{"formula": "Sn3ZnMgPb3S8", "sg": "Cm", "xc": "PBEsol", "mean distance from Mg to its 6 nearest neighbours [Å]": 2.654, "mean distance from Zn to its 6 nearest neighbours [Å]": 2.645}